First-principles data

crystal & space group & system & method & remark & result \\
\hline
PbLa2Nb2O9 & I4/mmm & - & rMS-RPBEl & - & hole effective mass (harmonic mean over directions) 0.936 m₀ \\
C$_{12}$H$_{10}$N$_2$Te$_2$ & P1, no. 1 & pressurized to 3 GPa & rVV10 & without LO-TO splitting & top zone-centre optical mode 3062 cm-1 \\